Computed values

r²SCAN predicts that Ti3MnRh2Al3 in P-62m has a mean atoms-in-molecules (AIM) charge on Ti of 1.19 e, a mean atoms-in-molecules (AIM) charge on Mn of -1.97 e, a mean atoms-in-molecules (AIM) charge on Rh of -2.37 e and a mean atoms-in-molecules (AIM) charge on Al of 1.04 e.

r2SCAN+rVV10 gives KReBr6 in C2/c a Re atomic magnetic moment μ(Re) of 1.41 Bohr magnetons.

r2SCAN shifted to the HSE06 gap + spin-orbit coupling gives Pb2ThCl8 in Cm a refractive index along c* at a wavelength of 589 nm of 2.03, an a-axis refractive index at 589 nm of 2.18 and a refractive index n_b at 589 nm of 2.26.

r²SCAN predicts that Pd2Ge in I4/mmm has a R at λ = 450 nm of 43 %, a R at λ = 550 nm of 58 %, a R at λ = 633 nm of 63 % and a R at λ = 650 nm of 64 %.

r2SCAN+rVV10 gives CsInPuSe3 in P21/m an In 5s partial density of states at the Fermi level per eV per In atom of 0.12, an In 5p partial density of states at the Fermi level per eV per In atom of 0.092, a Pu 6d partial density of states at the Fermi level per eV per Pu atom of 0.037, a Pu 5f partial density of states at the Fermi level per eV per Pu atom of 1.70 and a Se 4p partial density of states at the Fermi level per eV per Se atom of 0.15.

r2SCAN shifted to the HSE06 gap + spin-orbit coupling gives SrBi2HfO6 in R3 an ordinary index n_o at 589 nm (E ⊥ c) of 2.40 and a real part of the refractive index for E ∥ c at 589 nm of 2.32.

r²SCAN gives LaRhPdP2 in P4/nmm a single-crystal elastic constant C11 of 209 GPa, a single-crystal elastic constant C12 of 103 GPa, a single-crystal elastic constant C13 of 111 GPa, a single-crystal elastic constant C33 of 219 GPa, a single-crystal elastic constant C44 of 73.6 GPa and a single-crystal elastic constant C66 of 54.9 GPa.

r²SCAN gives V13Mo3 in Amm2 an imaginary part of the interband dielectric function at 0.5 eV of 71, an imaginary part of the interband dielectric function at 0.75 eV of 30, an imaginary part of the interband dielectric function at 1 eV of 23, an imaginary part of the interband dielectric function at 1.25 eV of 23, an imaginary part of the interband dielectric function at 1.5 eV of 24 and an imaginary part of the interband dielectric function at 2 eV of 25.